non-crystalline SiCN hydrogenated to 39 at.% H (cell formula Si36N22C28H54), reaction Si-N + HF → Si-F + H-N of one molecule with one Si-N bond, at one 1.72 Å bond picked as typical, with the attacked Si bonded to 3 N and 1 C, and the leaving N to 1 H and 2 Si at angles of 118° and 128° to the bond / r2SCAN on r2SCAN+rVV10 geometries (remark: not checked against measurements; the glass is a bond-switching model) / ΔE(free molecule + empty glass → pre-reaction complex) -0.27 eV